First-principles data

1. aminated m-HfO2(001) with 3.8 bridging NH2/nm² and 3.8 bridging OH/nm², surface O atom (bonded to 4 Hf; 2.9 Å below the surface's top heavy atom; one of 8 alike): r2SCAN+rVV10 (remark: the surface is metastable, as it has a lower form) distance from O to its nearest bonded Hf neighbour 2.13 Å, maximum O–Hf bond length 2.27 Å